H₂N-Si-NH-Si(NH)-F dimer configuration; VASP (PBE, initial state); Si 2p CLS (left atom): 0.41 eV; Si 2p XPS shift of the right-hand atom: 0.74 eV
LaDySi (112) surface (Pnma); DFT (r2SCAN); workfunction: 3.09 eV
Zn3SbI3 (Amm2), (100) surface; r²SCAN+rVV10; semilocal IP: 5.08 eV; depth of the conduction band minimum below the vacuum level in semilocal DFT: 3.67 eV
cubic Cs3AlF6 (Fm-3m); DFT (r2SCAN); E_f: -3.41 eV per atom
GaN: GaN with 4 H added, structure b1bb3e; our DFT code (PBEsol); energy relative to the initial configuration: -4.24 eV
NC-Si-CH₂-Si-NH₂ dimer configuration (strain ε = −1%); Quantum ESPRESSO (PBE, equivalent core); Si 2p XPS shift of the right-hand atom: 0.71 eV
LaCuTe₂ (Pnma); DFT (r2SCAN); cell volume per atom: 31.9 A^3/atom
ThCr2Si2-type BaPd₂As₂ (112) surface (I4/mmm); r²SCAN+rVV10; workfunction: 3.59 eV
TlInCl₂ (Fm-3m); r²SCAN+rVV10; crystal density: 5.98 g cm⁻³; ΔE vs. competing phases: 50 meV/atom; crystal binding energy relative to isolated atoms: 2.99 eV per atom
Ir₃Ag overlayer on Ru(0001); our DFT code (PBE); ε_d − E_F: -2.14 eV; lowest energy of exchange with the subsurface layer: 0.19 eV; ORR overpotential η_ORR: 1.19 V; hydrogen evolution reaction (HER) overpotential: 0.33 V
BaTc₄Si₂ (010) surface (Cmmm), different surface termination; DFT-PBE; specific surface energy: 0.90 J/m^2
PbV₆S₈ (P1); DFT (r2SCAN); calculated energy band gap: 0.00 eV
ilmenite CdSnO₃ (R-3); hybrid DFT (HSE06); calculated energy band gap: 2.84 eV; vs expt.: band gap 3.07 eV (ilmenite)
K₂BeO₂ (P2₁/c); an optimally tuned hybrid; calculated energy band gap: 6.32 eV
TbCu₄In (F-43m); DFT (r2SCAN); E_f: -0.32 eV per atom
KErBr₄ (P2/c); DFT (r2SCAN); E_f: -2.09 eV per atom